First-principles data

## delafossite CuAlO2 (R-3m)
Boltzmann equation in r²SCAN results
share of the lattice thermal conductivity that is tunnelling between modes at 300 K by the Boltzmann equation in r2SCAN: 0.24 %
ratio of the lattice thermal conductivity in r2SCAN at 300 K in the best direction to that in the worst: 1.33
lattice thermal conductivity in r2SCAN at 300 K in the worst direction: 56.25 W/(m K)
mean width of the phonons, as a share of their frequency, in r2SCAN at 300 K: 1.8 %

## Hf<sub>3</sub>ZrO<sub>8</sub> (I-42m)
Boltzmann equation in r²SCAN results
share of the lattice thermal conductivity that is tunnelling between modes at 300 K by the Boltzmann equation in r2SCAN: 25.87 %
ratio of the best direction's lattice thermal conductivity to the worst's at 300 K by the Boltzmann equation in r2SCAN: 1.14
lattice thermal conductivity in its worst direction at 300 K by the Boltzmann equation in r2SCAN: 2.89 W/(m K)
mean width of the phonons, as a share of their frequency, at 300 K by the Boltzmann equation in r2SCAN: 7.54 %
mean lattice thermal conductivity at 300 K by the Boltzmann equation in r2SCAN: 3.15 W/(m K)
mean lattice thermal conductivity in r2SCAN at 300 K in grains of 20 nm: 2.83 W/(m K)

## HfTiInN (P-3m1)
Boltzmann equation in r²SCAN results
share of the lattice thermal conductivity that is tunnelling between modes at 300 K by the Boltzmann equation in r2SCAN: 0.45 %
mean width of the phonons, as a share of their frequency, in r2SCAN at 300 K: 0.9 %

## Sr<sub>3</sub>ZnO<sub>4</sub> (R-3c)
Boltzmann equation in r²SCAN results
share of the lattice thermal conductivity that is tunnelling between modes at 300 K by the Boltzmann equation in r2SCAN: 17.41 %
ratio of the best direction's lattice thermal conductivity to the worst's at 300 K by the Boltzmann equation in r2SCAN: 1.07
lattice thermal conductivity in r2SCAN at 300 K in the worst direction: 2.85 W/(m K)
mean width of the phonons, as a share of their frequency, at 300 K by the Boltzmann equation in r2SCAN: 3.66 %
mean lattice thermal conductivity at 300 K by the Boltzmann equation in r2SCAN: 2.92 W/(m K)

## orthorhombic MgSiN2 (Pna21)
Boltzmann equation in r²SCAN results
share of the lattice thermal conductivity that is tunnelling between modes at 300 K by the Boltzmann equation in r2SCAN: 0.53 %
ratio of the best direction's lattice thermal conductivity to the worst's at 300 K by the Boltzmann equation in r2SCAN: 1.13
lattice thermal conductivity in its worst direction at 300 K by the Boltzmann equation in r2SCAN: 53.65 W/(m K)
mean width of the phonons, as a share of their frequency, in r2SCAN at 300 K: 0.4 %
mean lattice thermal conductivity at 300 K by the Boltzmann equation in r2SCAN: 58.30 W/(m K)
expt.: thermal conductivity 23 W/(m K) (ceramic, 300 K)

## ZnGa4As4S (R3m)
Boltzmann equation in r²SCAN results
share of the lattice thermal conductivity that is tunnelling between modes at 300 K by the Boltzmann equation in r2SCAN: 1.00 %
ratio of the best direction's lattice thermal conductivity to the worst's at 300 K by the Boltzmann equation in r2SCAN: 1.31
lattice thermal conductivity in r2SCAN at 300 K in the worst direction: 17.0 W/(m K)
mean width of the phonons, as a share of their frequency, at 300 K by the Boltzmann equation in r2SCAN: 1.00 %
mean lattice thermal conductivity at 300 K by the Boltzmann equation in r2SCAN: 20.48 W/(m K)

## Cu<sub>2</sub>InBSe<sub>4</sub> (I-4)
Boltzmann equation in r²SCAN+rVV10 results
share of the lattice thermal conductivity that is tunnelling between modes at 300 K by the Boltzmann equation in r2SCAN: 3.57 %
ratio of the best direction's lattice thermal conductivity to the worst's at 300 K by the Boltzmann equation in r2SCAN: 1.08
lattice thermal conductivity in its worst direction at 300 K by the Boltzmann equation in r2SCAN: 3.46 W/(m K)
mean width of the phonons, as a share of their frequency, at 300 K by the Boltzmann equation in r2SCAN: 2.59 %
mean lattice thermal conductivity at 300 K by the Boltzmann equation in r2SCAN: 3.64 W/(m K)
mean lattice thermal conductivity in r2SCAN with dispersion forces at 300 K in grains of 20 nm: 1.159 W/(m K)

## Be<sub>2</sub>Sn<sub>2</sub>As<sub>3</sub>P (C2)
Boltzmann equation in r²SCAN results
share of the lattice thermal conductivity that is tunnelling between modes at 300 K by the Boltzmann equation in r2SCAN: 0.12 %
ratio of the best direction's lattice thermal conductivity to the worst's at 300 K by the Boltzmann equation in r2SCAN: 1.06
lattice thermal conductivity in its worst direction at 300 K by the Boltzmann equation in r2SCAN: 23.48 W/(m K)
mean width of the phonons, as a share of their frequency, at 300 K by the Boltzmann equation in r2SCAN: 0.40 %
mean lattice thermal conductivity in r2SCAN at 300 K: 24.4 W/(m K)

## layered perovskite Ca<sub>3</sub>Ti<sub>2</sub>O<sub>7</sub>
Boltzmann equation in r²SCAN results
share of the lattice thermal conductivity that is tunnelling between modes at 300 K by the Boltzmann equation in r2SCAN: 33.07 %
ratio of the lattice thermal conductivity in r2SCAN at 300 K in the best direction to that in the worst: 1.12
lattice thermal conductivity in r2SCAN at 300 K in the worst direction: 3.19 W/(m K)
mean width of the phonons, as a share of their frequency, in r2SCAN at 300 K: 3.8 %
mean lattice thermal conductivity at 300 K by the Boltzmann equation in r2SCAN: 3.42 W/(m K)

## sulvanite Cu<sub>3</sub>NbSe<sub>4</sub> (P-43m)
Boltzmann equation in r²SCAN+rVV10 results
share of the lattice thermal conductivity that is tunnelling between modes at 300 K by the Boltzmann equation in r2SCAN: 1.33 %
ratio of the best direction's lattice thermal conductivity to the worst's at 300 K by the Boltzmann equation in r2SCAN: 1.00
lattice thermal conductivity in its worst direction at 300 K by the Boltzmann equation in r2SCAN: 6.07 W/(m K)
mean width of the phonons, as a share of their frequency, at 300 K by the Boltzmann equation in r2SCAN: 1.47 %
mean lattice thermal conductivity at 300 K by the Boltzmann equation in r2SCAN: 6.07 W/(m K)

## La2TiO5 (Pnma)
Boltzmann equation in r²SCAN results
share of the lattice thermal conductivity that is tunnelling between modes at 300 K by the Boltzmann equation in r2SCAN: 20.32 %
ratio of the lattice thermal conductivity in r2SCAN at 300 K in the best direction to that in the worst: 2.28
lattice thermal conductivity in r2SCAN at 300 K in the worst direction: 1.91 W/(m K)
mean width of the phonons, as a share of their frequency, in r2SCAN at 300 K: 4.5 %
mean lattice thermal conductivity at 300 K by the Boltzmann equation in r2SCAN: 2.78 W/(m K)

## trigonal Te (P3121)
Boltzmann equation in r²SCAN+rVV10 results
share of the lattice thermal conductivity that is tunnelling between modes at 300 K by the Boltzmann equation in r2SCAN: 2.61 %
ratio of the best direction's lattice thermal conductivity to the worst's at 300 K by the Boltzmann equation in r2SCAN: 2.11
lattice thermal conductivity in its worst direction at 300 K by the Boltzmann equation in r2SCAN: 1.18 W/(m K)
mean width of the phonons, as a share of their frequency, at 300 K by the Boltzmann equation in r2SCAN: 2.13 %
mean lattice thermal conductivity at 300 K by the Boltzmann equation in r2SCAN: 1.62 W/(m K)
expt.: thermal conductivity 0.02 W/(cm K) (hexagonal, 300 K)

## Ga<sub>2</sub>GeSe (I-42d)
Boltzmann equation in r²SCAN+rVV10 results
share of the lattice thermal conductivity that is tunnelling between modes at 300 K by the Boltzmann equation in r2SCAN: 1.74 %
ratio of the best direction's lattice thermal conductivity to the worst's at 300 K by the Boltzmann equation in r2SCAN: 1.06
lattice thermal conductivity in its worst direction at 300 K by the Boltzmann equation in r2SCAN: 10.25 W/(m K)
mean width of the phonons, as a share of their frequency, at 300 K by the Boltzmann equation in r2SCAN: 1.10 %
mean lattice thermal conductivity in r2SCAN with dispersion forces at 300 K: 10.63 W/(m K)

## AgCu<sub>2</sub>TaS<sub>4</sub> (P-42m)
Boltzmann equation in r²SCAN results
share of the lattice thermal conductivity that is tunnelling between modes at 300 K by the Boltzmann equation in r2SCAN: 2.41 %
ratio of the best direction's lattice thermal conductivity to the worst's at 300 K by the Boltzmann equation in r2SCAN: 1.39
lattice thermal conductivity in its worst direction at 300 K by the Boltzmann equation in r2SCAN: 2.69 W/(m K)
mean width of the phonons, as a share of their frequency, at 300 K by the Boltzmann equation in r2SCAN: 3.10 %
mean lattice thermal conductivity in r2SCAN at 300 K: 3.39 W/(m K)

## In4As3P (P-43m)
Boltzmann equation in r²SCAN+rVV10 results
share of the lattice thermal conductivity that is tunnelling between modes at 300 K by the Boltzmann equation in r2SCAN: 1.00 %
ratio of the best direction's lattice thermal conductivity to the worst's at 300 K by the Boltzmann equation in r2SCAN: 1.00
lattice thermal conductivity in its worst direction at 300 K by the Boltzmann equation in r2SCAN: 29.28 W/(m K)
mean width of the phonons, as a share of their frequency, at 300 K by the Boltzmann equation in r2SCAN: 0.90 %
mean lattice thermal conductivity in r2SCAN with dispersion forces at 300 K: 29.28 W/(m K)

## KGdS<sub>4</sub> (P4/nbm)
Boltzmann equation in r²SCAN results
share of the lattice thermal conductivity that is tunnelling between modes at 300 K by the Boltzmann equation in r2SCAN: 4.37 %
mean width of the phonons, as a share of their frequency, in r2SCAN at 300 K: 2.1 %

## NaInO<sub>2</sub> (R-3m)
Boltzmann equation in r²SCAN results
share of the lattice thermal conductivity that is tunnelling between modes at 300 K by the Boltzmann equation in r2SCAN: 1.76 %
ratio of the best direction's lattice thermal conductivity to the worst's at 300 K by the Boltzmann equation in r2SCAN: 2.63
lattice thermal conductivity in its worst direction at 300 K by the Boltzmann equation in r2SCAN: 5.37 W/(m K)
mean width of the phonons, as a share of their frequency, at 300 K by the Boltzmann equation in r2SCAN: 2.36 %
mean lattice thermal conductivity at 300 K by the Boltzmann equation in r2SCAN: 11.20 W/(m K)

## Li<sub>3</sub>SbO<sub>4</sub> (P2/c)
Boltzmann equation in r²SCAN+rVV10 results
share of the lattice thermal conductivity that is tunnelling between modes at 300 K by the Boltzmann equation in r2SCAN: 9.63 %
ratio of the best direction's lattice thermal conductivity to the worst's at 300 K by the Boltzmann equation in r2SCAN: 1.38
lattice thermal conductivity in its worst direction at 300 K by the Boltzmann equation in r2SCAN: 4.41 W/(m K)
mean width of the phonons, as a share of their frequency, at 300 K by the Boltzmann equation in r2SCAN: 3.33 %
mean lattice thermal conductivity in r2SCAN with dispersion forces at 300 K: 5.12 W/(m K)

## CdCN<sub>2</sub> (R-3m)
Boltzmann equation in r²SCAN results
share of the lattice thermal conductivity that is tunnelling between modes at 300 K by the Boltzmann equation in r2SCAN: 7.72 %
ratio of the best direction's lattice thermal conductivity to the worst's at 300 K by the Boltzmann equation in r2SCAN: 1.65
lattice thermal conductivity in its worst direction at 300 K by the Boltzmann equation in r2SCAN: 5.65 W/(m K)
mean width of the phonons, as a share of their frequency, at 300 K by the Boltzmann equation in r2SCAN: 4.57 %
mean lattice thermal conductivity at 300 K by the Boltzmann equation in r2SCAN: 6.87 W/(m K)

## AgGa<sub>3</sub>As<sub>2</sub>Se<sub>2</sub> (P-4m2)
Boltzmann equation in r²SCAN results
share of the lattice thermal conductivity that is tunnelling between modes at 300 K by the Boltzmann equation in r2SCAN: 5.00 %
ratio of the best direction's lattice thermal conductivity to the worst's at 300 K by the Boltzmann equation in r2SCAN: 3.27
lattice thermal conductivity in its worst direction at 300 K by the Boltzmann equation in r2SCAN: 0.95 W/(m K)
mean width of the phonons, as a share of their frequency, at 300 K by the Boltzmann equation in r2SCAN: 3.00 %
mean lattice thermal conductivity in r2SCAN at 300 K: 2.38 W/(m K)

## OsTe2 (Pnnm)
Boltzmann equation in r²SCAN results
share of the lattice thermal conductivity that is tunnelling between modes at 300 K by the Boltzmann equation in r2SCAN: 0.11 %
ratio of the best direction's lattice thermal conductivity to the worst's at 300 K by the Boltzmann equation in r2SCAN: 1.59
lattice thermal conductivity in its worst direction at 300 K by the Boltzmann equation in r2SCAN: 24.49 W/(m K)
mean width of the phonons, as a share of their frequency, in r2SCAN at 300 K: 0.2 %
mean lattice thermal conductivity in r2SCAN at 300 K: 29.98 W/(m K)

## Cs<sub>2</sub>P<sub>2</sub>S<sub>6</sub> (Immm)
Boltzmann equation in r²SCAN+rVV10 results
share of the lattice thermal conductivity that is tunnelling between modes at 300 K by the Boltzmann equation in r2SCAN: 10.87 %
ratio of the best direction's lattice thermal conductivity to the worst's at 300 K by the Boltzmann equation in r2SCAN: 2.11
lattice thermal conductivity in its worst direction at 300 K by the Boltzmann equation in r2SCAN: 0.51 W/(m K)
mean width of the phonons, as a share of their frequency, at 300 K by the Boltzmann equation in r2SCAN: 4.27 %
mean lattice thermal conductivity at 300 K by the Boltzmann equation in r2SCAN: 0.78 W/(m K)

## Cu2MgSiTe4 (I-42m)
Boltzmann equation in r²SCAN results
share of the lattice thermal conductivity that is tunnelling between modes at 300 K by the Boltzmann equation in r2SCAN: 1.10 %
ratio of the best direction's lattice thermal conductivity to the worst's at 300 K by the Boltzmann equation in r2SCAN: 1.26
lattice thermal conductivity in its worst direction at 300 K by the Boltzmann equation in r2SCAN: 5.26 W/(m K)
mean width of the phonons, as a share of their frequency, at 300 K by the Boltzmann equation in r2SCAN: 1.22 %
mean lattice thermal conductivity at 300 K by the Boltzmann equation in r2SCAN: 6.16 W/(m K)

## GeSi<sub>3</sub>O<sub>8</sub> (P3<sub>2</sub>21)
Boltzmann equation in r²SCAN results
share of the lattice thermal conductivity that is tunnelling between modes at 300 K by the Boltzmann equation in r2SCAN: 12.00 %
mean width of the phonons, as a share of their frequency, at 300 K by the Boltzmann equation in r2SCAN: 1.70 %
mean lattice thermal conductivity at 300 K by the Boltzmann equation in r2SCAN: 5.09 W/(m K)
mean lattice thermal conductivity in r2SCAN at 300 K in grains of 20 nm: 2.23 W/(m K)